Calculated properties

r2SCAN predicts that Th10Pt8Sn5 (space group #127) has a net magnetic moment μ of 0.00 Bohr magnetons per atom. r2SCAN predicts that W4Pt2C3 (space group #194) has a volume per atom of 12.2 Å³/atom. r2SCAN predicts that BeAl2SiC3 (space group #160) has a net magnetic moment μ of 0.00 Bohr magnetons per atom. r2SCAN+rVV10 gives BaAc9ON8H (space group #123) a specific surface energy of the easiest face in its most favourable termination of 0.52 J m-2. r2SCAN predicts that Fe6AlSn (space group #123) has a maximum local magnetic moment of 2.74 Bohr magnetons, a magnetization of 1.71 T, an absolute DOS spin polarization at E_F of 33 % and an energy advantage of parallel spin alignment over the best alternative arrangement of 64 meV per magnetic atom. r2SCAN predicts that HgCd2SeS2 (space group #36) has an electronic dielectric permittivity ε_el (r2SCAN meta-GGA) of 6.80. r2SCAN predicts that Sc2TaC2H2 (space group #166) has a net magnetic moment μ of 0.00 Bohr magnetons per atom. r2SCAN predicts that the (010) face of LaY3Hf2Ta2N10 (space group #1) (remark: perhaps lowered by a distortion) has a surface energy γ of 1.76 J m-2. r2SCAN gives the (100) surface of Ca3GaO (space group Pm-3m) an E_ad of N using r²SCAN of -1.91 eV. r2SCAN+rVV10 predicts that tetragonal perovskite PbVO3 has a shear modulus μ of 47 GPa and a modulus of elasticity of 116 GPa. r2SCAN predicts that Ba3FeSi2O8 (space group #12) has a maximum local magnetic moment of 3.39 Bohr magnetons and a magnetization of 0.00 T. r2SCAN+rVV10 predicts that the (211) face of CuInI2 (space group #122) has a surface energy γ of 0.16 J m-2. r2SCANh predicts that corundum-type V2O3 has a theoretical band gap of 1.40 eV. Experimentally, V2O3 (phase not stated) has a band gap of 0.6 eV (approximate, insulating phase below about 150 K). r2SCAN gives Ni6RuZn (space group #225) a density of 9.52 g/cm3, an energy above the lowest-energy combination of other phases of 43 meV per atom, a cohesive energy of 4.48 eV/atom and a density of states at the Fermi level of 0.78 per eV per atom. HSE06 predicts that CaLa2Co2ThO8 (space group #123) has a net magnetic moment μ of 0.00 Bohr magnetons per atom. r2SCAN gives Ti3Ir4Al (space group I4/mmm) a volume per atom of 14.6 Å³/atom. G₀W₀@r2SCAN (with r2SCAN's spin-orbit coupling added) predicts that Cd3Sb2I6 (space group #164) has a minimum vertical band gap from one-shot GW with spin-orbit coupling of 1.75 eV and a theoretical ΔE_g (direct minus fundamental, SOC-corrected G0W0) of 0.10 eV. r2SCAN gives the (001) face of Ni40IrTe32 (space group #6) a surface energy γ of 0.14 J m-2. r2SCAN gives Y5Co4Al3 (space group Pmc21) a formation energy from the elements of -0.24 eV/atom. r2SCAN predicts that a neutral rhodium-site vacancy (V_{Rh}) in Gd25Rh53 (space group #164) (Rh-rich) has a ΔE_f of 1.13 eV. r2SCAN+rVV10 gives Cs2BeSiTe4 (space group #5) a formation energy from the elements of -0.75 eV/atom. HSE06 gives KAgSc2V4O14 (space group #3) a formation energy from the elements of -2.60 eV/atom. r2SCAN predicts that ScNi5 (space group #216) has a maximum local magnetic moment of 0.86 Bohr magnetons, a magnetization of 0.36 T, an absolute DOS spin polarization at E_F of 79 % and an energy advantage of parallel spin alignment over the best alternative arrangement of 16 meV per magnetic atom. r2SCAN+rVV10 predicts that Bi11CmGe12Te36 (space group #150) has a volume per atom of 34.1 Å³/atom. r2SCAN+rVV10 gives the (001) surface of Cs3Mg2ZnAs3 (space group Pmmn) an ionisation energy I at the semilocal level of 1.33 eV and a semi-local DFT electron affinity (EA) of 0.27 eV. r2SCAN predicts that TaWSi (space group #189) has a compression modulus of 258 GPa. r2SCAN+rVV10 predicts that the (010) surface of TlInTeO6 (space group Cmmm) has a surface energy γ of 1.25 J m-2. r2SCAN+rVV10 predicts that the (100) face of Cs2Hg2I4Br2·H2O (space group #7) has a surface energy γ of 0.20 J m-2. r2SCAN predicts that Ca3Cd8 (space group #71) has a density of 6.17 g/cm3, an energy above the lowest-energy combination of other phases of 15 meV per atom, a cohesive energy of 1.66 eV/atom and a density of states at the Fermi level of 0.48 per eV per atom. r2SCAN gives the (100) face of Ti2CoAl3 (space group #115) a surface energy γ of 2.06 J m-2. r2SCAN gives Nb5GaAs2 (space group #140) a density of 8.58 g/cm3, an energy above the lowest-energy combination of other phases of -3 meV per atom, a cohesive energy of 5.69 eV/atom and a density of states at the Fermi level of 0.45 per eV per atom. r2SCAN+U predicts that CaVO(PO4) (space group #15) has a volume per atom of 11.5 Å³/atom.